Mn$_4$Al$_2$B$_4$PoO$_{12}$ in I$\bar{4}$2m by r2SCAN+U => theoretical density 4.25 g/cm³, E$_{hull}$ (compound itself excluded from the hull) -12 meV/atom
CrHfNSe$_2$ in P2$_1$/m by r2SCAN+rVV10 => theoretical density 7.69 g/cm³, E$_{hull}$ (compound itself excluded from the hull) 17 meV/atom, cohesive energy per atom 5.50 eV atom⁻¹, density of states at the Fermi level 0.09 per eV per atom
SnGeO$_4$ in P2/c by r2SCAN+rVV10 => theoretical density 6.75 g/cm³, E$_{hull}$ (compound itself excluded from the hull) 50 meV/atom, cohesive energy per atom 5.03 eV atom⁻¹
Ni$_3$HfO$_5$ in Pc by r2SCAN+U => theoretical density 7.79 g/cm³, E$_{hull}$ (compound itself excluded from the hull) 35 meV/atom
Ni$_2$Cu$_3$Bi$_3$ in Cmcm by r2SCAN+rVV10 => theoretical density 11.26 g/cm³, E$_{hull}$ (compound itself excluded from the hull) 197 meV/atom, cohesive energy per atom 3.54 eV atom⁻¹, density of states at the Fermi level 0.47 per eV per atom
Na$_{10}$Cu$_6$MgO$_{12}$ in Cm by r2SCAN+U => theoretical density 3.85 g/cm³
K$_5$HfO$_3$N in Pbca by DFT-r2SCAN => theoretical density 3.40 g/cm³, E$_{hull}$ (compound itself excluded from the hull) 114 meV/atom, cohesive energy per atom 3.95 eV atom⁻¹
monoclinic V2FeRuAs2 in P2_1/m, no. 11, NSP calculation by DFT-r2SCAN => theoretical density 8.48 g/cm³, cohesive energy per atom 4.61 eV atom⁻¹, density of states at the Fermi level 0.538 per eV per atom
Sn$_5$Si in Pma2 by DFT-r2SCAN => theoretical density 5.21 g/cm³, E$_{hull}$ (compound itself excluded from the hull) 55 meV/atom, cohesive energy per atom 3.44 eV atom⁻¹, density of states at the Fermi level 0.01 per eV per atom
Cd$_6$TeSe$_5$ in Pmm2 by r2SCAN+rVV10 => theoretical density 5.65 g/cm³, E$_{hull}$ (compound itself excluded from the hull) 6 meV/atom, cohesive energy per atom 2.68 eV atom⁻¹
PdTe$_4$ in C2/c by r2SCAN+rVV10 => theoretical density 6.71 g/cm³, E$_{hull}$ (compound itself excluded from the hull) 163 meV/atom, cohesive energy per atom 2.94 eV atom⁻¹, density of states at the Fermi level 0.58 per eV per atom
LiZr$_8$CoPd$_8$Pb$_8$ in P$\bar{4}$2m by DFT-r2SCAN => theoretical density 10.07 g/cm³, cohesive energy per atom 4.66 eV atom⁻¹, density of states at the Fermi level 0.279 per eV per atom